DD-PBE0 on r2SCAN+rVV10 geometries run on rutile-phase TiO₂ containing 4 Al in place of Ti and 2 vacant O sites per 16 formula units, most stable ordering identified (C2/m), optimized at zero stress (remark: not checked against measurements) finished: computed energy band gap = 4.02 eV
RPBE at r2SCAN's lattice run on diamond cubic silicon, B at a substitutional site next to Se at a substitutional site, +1 charge state, C_3v configuration finished: average B–Si bond length (3 bonds of the defect B, 64-site supercell) = 2.084 Å
DFT-r2SCAN run on tantalum disilicide (P6₂22, #180), diffusion of interstitial F (remark: not checked against measurements) finished: migration barrier for 3D diffusion without ZPE correction = 0.60 eV, activation barrier for 3D migration including zero-point vibrational energy = 0.58 eV
HSE06 on r2SCAN geometries run on amorphous In-Ga-O with In:Ga = 1:1, In atom (neighbours O at 2.09, 2.21, 2.25, 2.33 and 2.35 Å; nearest metal Ga at 3.15 Å; 2.07 Å from the defect) with the most spin in its sphere at an O vacancy (charge +1; the missing O was bonded to 3 In; nearest metals In at 2.0 Å, In at 2.1 Å, In at 2.5 Å, Ga at 3.4 Å and In at 3.4 Å) (remark: a learned potential made the glass; this form is never the stable one in HSE06) finished: s contribution to the local spin moment in the PAW sphere = 0.148 electrons, p spin population ρp inside the atom's PAW sphere = 0.083 electrons, d-projected spin population within the atomic PAW sphere = 0.006 electrons
HSE06+rVV10 on r2SCAN+rVV10 geometries run on Cu adatom on monolayer 1H-MoS₂ (free-standing, one S vacancy in the upper face) under 2% biaxial tension (remark: not checked against measurements) finished: activation energy for passing through the sheet from above, starting from the landing site = 3.68 eV, energy barrier for penetration through the sheet from below, measured from the landing site = 2.78 eV
r2SCAN on r2SCAN+rVV10 geometries run on dried amorphous SiO2, with strained, exposed Si and 1.4 free OH per nm², Cl atom (in Cl4MoO; bonded to Mo; accepting an H bond from O; one of 4 alike) of reacted MoOCl4 (inserted into a surface Si-O bond), coverage 0.69 per nm² (remark: one small patch, and a learned potential made the glass; the surface is metastable, as it has a lower form; other products may be lower) finished: ground-state Bader charge of Cl = -0.48 e, q_Bader(Cl) with the core hole (hole charge included) = 0.08 e, ΔN_Bader of the adsorbate (core-hole state minus ground state, overestimates charge transfer) = 0.17, range of initial-state Cl 2p3/2 core-level shifts among like atoms (max − min) = 0.46 eV
harmonic transition-state theory on rev-vdW-DF2 run on elementary step CHC* + * → CH* + C* on Rh(111) (remark: this method missed its lab check on barriers) finished: 200 °C forward rate constant, log10(k/s⁻¹) = 3.6, 300 °C forward rate constant, log10(k/s⁻¹) = 5.2, 400 °C forward rate constant, log10(k/s⁻¹) = 6.3, common logarithm of the rate constant of the back reaction in s⁻¹ per site, at 300 °C and unit coverages = 1.3
r2SCAN ΔSCF on r2SCAN+rVV10 geometries run on (0001) surface of β-Si₃N₄ with NH₂ and NH coverages of 6.0 and 6.0 nm⁻², N atom (in C4H14N3Ti; bonded to 2 C and Ti; accepting an H bond from N; one of 2 alike) of the adsorbed product of the step N-Ti(NMe2)3* + NH3 → N-Ti(NH2)(NMe2)2* + HNMe2 (earlier: Ti(NMe2)4 binds at N-H and loses NMe2 as HNMe2), surface concentration Γ = 0.67 nm⁻² (remark: not checked against measurements; the product may have lower forms) finished: N 1s core-level shift (CLS) referenced to N bonded to 2 C and Ti in a free Ti(NMe2)4 molecule = -0.80 eV, initial-state part of the N 1s shift (relative to N bonded to 2 C and Ti in gaseous Ti(NMe2)4) = -0.01 eV, final-state (screening) part of the N 1s shift (relative to N bonded to 2 C and Ti in gaseous Ti(NMe2)4) = -0.79 eV
DFT-r2SCAN run on La3Pt4 (R-3), r2SCAN structure finished: ballistic conductance per unit area across the (0001) plane = 0.318 ×10¹⁵ S/m², ballistic conductance per unit area across the (101̄0) plane = 0.219 ×10¹⁵ S/m², ballistic conductance per unit area across the (112̄0) plane = 0.217 ×10¹⁵ S/m², ballistic conductance per unit area across the (101̄1) plane = 0.299 ×10¹⁵ S/m²
optB88-vdW//r2SCAN+rVV10 run on a-Ta₂O₅ with an OH site density of 4.7 sites/nm², reaction [C4H9S]* + HfCl4 → Cl* + [C4H9S]HfCl3* at a full inhibitor layer of butanethiol (bound by BuSH + OH* → C4H9S* + H2O; 3.1 per nm²), less one molecule per cell,, 1.27 nm² of surface per supercell (remark: not checked against measurements; one patch of a glass that a learned potential made; the slab has a lower form) finished: reaction energy before product desorption, relative to the separated reactants = -1.80 eV, E(separated products) − E(separated reactants) = 0.53 eV
r2SCAN+rVV10 run on Li/Ta co-substituted wurtzite AlN with cation-site fractions of 16.7% Li and 16.7% Ta, fully relaxed, single Al₃₂Li₈Ta₈N₄₈ SQS finished: calculated density = 4.835 g/cc, effective polar optical phonon frequency in the plane normal to c = 581 1/cm, effective polar phonon frequency for E ∥ c = 367 1/cm
r2SCAN+rVV10 run on bare In0.5Ga0.5As(110), etch step *AsH2 + *AsH → *As + AsH3(g) (AsH3 forming from AsH2 and a neighbouring AsH; once the site has reacted with 3 HF), 1.46 nm² cell (remark: the alloy is an ordered stand-in; the saddle covers only a later part of the step) finished: interatomic As-H distance in the activated complex (bond made by the reaction) = 1.79 Å, As-H separation at the saddle point (bond broken in the reaction) = 1.83 Å, As-In separation at the saddle point (bond broken in the reaction) = 2.65 Å, As-Ga separation at the saddle point (bond broken in the reaction) = 4.40 Å, lower bound on the magnitude of the transition-state imaginary frequency = 589 1/cm
r2SCAN-D4//ωB97X-D3(BJ) run on gas-phase dissociative ionization e⁻ + ZrCl3(OtBu) → ZrCl2(OtBu) + Cl⁺ + 2 e⁻ (remark: not checked against measurements) finished: thermodynamic threshold energy at 0 K = 18.08 eV
DFT-r2SCAN run on Al at the Ir Σ11 (113) symmetric tilt GB with [11̄0] tilt axis (fcc), 1 solute atom per 0.86 nm² (remark: only its sign was checked against measurements) finished: Rice-Wang embrittlement energy per solute atom, signed negative for embrittlers and positive for cohesion enhancers, solute not redistributed after cleavage = -0.25 eV, change in the Griffith work of interfacial separation due to the solute (solute left at the site where cleavage finds it) = -0.05 J/m2
HSE06 on r2SCAN geometries run on amorphous InGaZnO₄ quenched at 270 K/ps, O atom (bonded to 2 In, 1 Ga and 1 Zn at 1.85 to 2.57 Å), non-defective cell, melt-quench realization 6 (remark: such values missed their lab check; a learned potential made the glass) finished: oxygen-17 quadrupolar coupling C_Q = 2.16 MHz
DFT (LDA) run on perovskite BaTiO₃ with 1 N and 1 F both substituting for O per 8 formula units, Cm symmetry, lowest in energy of the configurations tested, zero-stress cell, axes apc ≤ bpc ≤ cpc, single domain at constant strain and 0 K (remark: the same calculation in r2SCAN+rVV10 missed its lab check; seems to include a switch that may be irreversible; the cell is polar, so this may be a frozen ferroelectric's response) finished: large-signal permittivity along b over ±1 MV/cm = 184, electric-field-induced polarisation at 1 MV/cm along the stiffer of +b and −b = 13.24 μC/cm², energy storage density at 1 MV/cm along b, in the stiffer direction = 4.56 J/cm³, b-axis polarisation at 1 MV/cm relative to zero field (softer sense) = 19.23 μC/cm², b-axis energy storage density (ESD) at 1 MV/cm in the softer sense = 4.83 J/cm³
DFT-HSE06 run on 3C-silicon carbide, Ar interstitial, in the lowest-energy configuration along its migration path (remark: not checked against measurements) finished: algebraically smallest eigenvalue of Pij, the elastic dipole tensor, in the 0 charge state (positive if the crystal expands) = 11.6 eV, middle principal value of the elastic dipole tensor Pij at q = 0 (positive = expands the crystal) = 13.4 eV, P1 in the 0 charge state (elastic dipole principal values ordered P1 ≥ P2 ≥ P3, positive for dilatation of the crystal) = 57.2 eV
transition-state theory on ωB97M-V//PBE0-D3(BJ) run on gas-phase reaction Sb(NMe2)3 + HF → SbF(NMe2)2 + HNMe2 (remark: not checked against measurements; the reactants first form a complex; the barrier from the reactants' complex may be much higher) finished: log10 of the pseudo-first-order rate constant in s⁻¹ at 100 Pa of co-reactant and 200 °C = 6.9, log10 of the pseudo-first-order rate constant in s⁻¹ at 100 Pa of co-reactant and 300 °C = 6.2, log10 of the pseudo-first-order rate constant in s⁻¹ at 100 Pa of co-reactant and 400 °C = 5.6
LAK ΔSCF on r2SCAN geometries run on amorphous In-Ga-Zn oxide (In:Ga:Zn = 4:2:3), metal with a share of the trapped electrons at interstitial H (charge -1; with two electrons trapped on metals) (remark: not checked against measurements; a learned potential made the glass; without the cell's charged background, about 0.2 eV higher per unit of positive charge; some sites include a lasting rearrangement of the glass; most sites are probably less stable than at charge +1) finished: Ga 2p ⟨ΔEb⟩ over 4 Ga sites (zero at the mean Ga binding energy of the film without defects) = -0.39 eV, minimum Ga 2p core-level binding-energy shift over 4 Ga sites (relative to the Ga mean in the defect-free film) = -0.66 eV, maximum ΔEB(Ga 2p) over 4 Ga-occupied sites, referenced to the mean for Ga in the defect-free film = -0.16 eV
B2GP-PLYP-D3(BJ)//ωB97X-D3(BJ) run on gas-phase dissociative ionization e⁻ + ZnEt2(NH3) → ZnEt(NH3) + C2H5⁺ + 2 e⁻ (remark: not checked against measurements) finished: thermodynamic threshold energy at 0 K = 10.91 eV
ωB97M-V/SMD//B3LYP-D4 run on aqueous-phase oxidative attack of H₂O₂ on the Ge–Ge bond of a GeH(GeH₃)F-GeH₃ cluster representing germanium, stepwise oxidation mechanism, 3 additional explicit waters, etchant concentration 1 mol/L (remark: this method missed its lab check; ωB97M-V's barriers for Ge and SiGe are far above those from measured etch rates) finished: overall free-energy barrier ΔG‡ (25 °C, largest climb from the reactants or any earlier minimum) = 132.8 kJ mol⁻¹, common logarithm of the transition-state theory (TST) rate per bond per second in 1 molar etchant at 25 °C = -10.5, log10 of the bimolecular Eyring rate constant per bond (L mol⁻¹ s⁻¹, 25 °C, dilute limit) = -10.5
HSE06 on r2SCAN geometries run on a-In–Ga–Zn–O with cation ratio In:Ga:Zn = 2:2:1, O atom (bonded to 1 In and 2 Ga at 1.85 to 2.10 Å), non-defective cell, melt-quench realization 3 (remark: such values missed their lab check; a learned potential made the glass) finished: oxygen-17 quadrupolar coupling C_Q = 5.60 MHz
optB86b-vdW on r2SCAN geometries run on tantalum (Im3̄m, #229), dissolved Co (remark: the same calculation in r2SCAN missed its lab check on differences between solutes) finished: equilibrium vacancy-mechanism diffusion activation energy Q, measured from its lowest-energy site = 4.31 eV
DFT-r2SCAN run on P21/c monoclinic phase of ZrO₂ with Ti dopants occupying 6.25% of cation sites, epitaxially strained to the (111) plane of the polar phase at -2% biaxial strain, in its own lowest-energy orientation, single Zr₃₀Ti₂O₆₄ SQS (remark: not checked against measurements; the monoclinic phase is strongly distorted) finished: ΔE vs. polar Pca21 film = -22.1 meV per formula unit
HSE06 on r2SCAN geometries run on amorphous In-Ga-Zn oxide (In:Ga:Zn = 1:4:1), Ga atom (neighbours O at 1.86, 1.87 and 1.88 Å; H at 1.62 Å; nearest metal Ga at 3.01 Å; 1.62 Å from the defect) at an O vacancy holding one H (charge -1; as H on metal; the missing O was bonded to 3 Ga; nearest metals Ga at 1.8 Å, Ga at 2.2 Å, Ga at 2.4 Å, Ga at 2.8 Å and Zn at 3.2 Å) (remark: such values missed their lab check; a learned potential made the glass; it may ionize in a larger cell; metals trap two of the electrons, and in HSE06 such forms are almost never as stable as charge +1) finished: ⁷¹Ga C_Q = 18.3 MHz, asymmetry ηQ of the quadrupole coupling tensor = 0.63
r2SCAN ΔSCF on r2SCAN+rVV10 geometries run on aminated m-HfO₂(001) with 3.8 bridging NH₂/nm² and 3.8 bridging OH/nm², surface Hf atom (bonded to 6 O, and to O of the adsorbate; 1.6 Å below the adsorbate-free surface's top heavy atom) beside reacted acetylacetone (enol) (split into C5H7O2 (on Hf) and H (on N)), surface concentration Γ = 0.95 nm⁻² (remark: its lab check passed, but had no case like this; the surface is metastable, as it has a lower form; its calibration, in a metal, may not carry over; other products may be lower; less sure for a transition metal in a compound) finished: Hf 4f7/2 binding energy (referenced to the vacuum level of the adsorbate-free surface, calibrated to one measured line) = 20.88 eV
r2SCAN+rVV10 run on H-covered Ge(111) with one adatom bound to each topmost Ge, etch step (*Ge)3GeF + HF(g) → (*Ge)2GeF2 + *GeH (HF breaking the Ge-Ge back bond), simulation box with 1.25 nm² in-plane area finished: transition-state shift in the cell's outward dipole moment, referenced to the surface before the step = -0.06 e Å, transition-state Hirshfeld charge of the reacting fluorine atom = -0.14 e, transition-state Hirshfeld charge of the reacting hydrogen atom = 0.04 e, outward dipole moment of the cell with the products adsorbed, relative to the unreacted surface = -0.13 e Å
ωB97X-D3(BJ) run on gaseous Rh(CH2CHCHCH2)Cl finished: dipole moment μ = 5.50 D
CCSD(T)//ωB97X-D3(BJ) run on the gas-phase dissociative electron attachment e⁻ + SiClBr2I → SiClBr2⁻ + I (remark: not checked against measurements) finished: thermodynamic threshold energy at 0 K = -0.10 eV
PBE0-D3(BJ)//ωB97X-D3(BJ) run on the gas-phase dissociative electron attachment e⁻ + CF3CH=CHCF3 → CF3CHCHCF2⁻ + F, parent molecule: (E)-1,1,1,4,4,4-hexafluoro-2-butene (remark: not checked against measurements) finished: thermodynamic threshold energy at 0 K = 3.14 eV
HISS run on O vacancy near the amorphous HfO₂/amorphous InGaZn₄O₇ interface, within non-crystalline InGaZn₄O₇, 2.7 Å from interface no. 1 (remark: one site in one model; shallow levels aren't counted; includes a wider rearrangement of the stack; a lower structure may be missing) finished: lowest-formation-energy charge state across the whole amorphous InGaZn₄O₇ band gap = 2 e
r2SCAN on r2SCAN+rVV10 geometries run on Si₂₂C₂₂O₃₃H₆₆ supercell representing low-k OSG (SiCOH) with one terminal methyl per Si, one NH3 molecule (remark: not checked against measurements; the glass is a bond-switching model) finished: solution energy at the most stable site (relative to the free gas, negative if bound, median of 5 cells) = -0.22 eV